Simulation summary

Crystal  Symmetry  Method  Result
SrPtGe  P-6m2, no. 187  r2SCAN  width of the hyperbolic region 1.01 eV; ⟨ε2^inter⟩ (800–2500 nm) 9.9
AgZnGa  P3m1  r2SCAN  stiffness matrix element C11 102 GPa; stiffness matrix element C12 83.1 GPa; stiffness matrix element C13 58.7 GPa; stiffness matrix element C33 172 GPa; stiffness matrix element C44 18.6 GPa; stiffness matrix element C14 8.2 GPa
Ti3MoC4  R-3m, no. 166  r2SCAN  L* 72; redness (a*) 2; yellowness (b*) -4; CIELAB chroma C* 5
Co2AlGe2  P-3m1, no. 164  r2SCAN  ε2^inter(3 eV) 10; ε2^inter(5 eV) 19